- As1 Ga1, H_{i}-O_{As} complex, charge +1, spin 1/2, about Cs symmetry, nucleus: As with 4 Ga at 2.43 to 2.45 Å, 2.43 Å from the atom with the most spin, mean of 2 alike: r²SCAN on HSE06 geometries (remark: this charge is never the stable one) C_Q(⁷⁵As) 11.1 MHz, integrated spin magnetization in the atom's Voronoi volume 0.051 electrons